| compound | case | method | remark | free-surface segregation energy from a substitutional site in bulk Ag (negative if bound) (solute at its most stable site on either fracture surface) [eV] |
|---|---|---|---|---|
| S at the Σ5 (310)[001] symmetric tilt grain boundary in fcc Ag | one solute atom per 1.07 nm² | r2SCAN meta-GGA | not checked against measurements | -1.44 |